Computed values

Compound, Symmetry, Theory, Result
MnSnO4, P2/c, r²SCAN+U, formation energy ΔEcp relative to the most competing phases 42 meV per atom
tetragonal Cu3MnFeS4, #121, r²SCAN, formation energy ΔEcp relative to the most competing phases 63 meV per atom; crystal binding energy relative to isolated atoms 3.99 eV/atom; DOS at EF 0.34 per eV per atom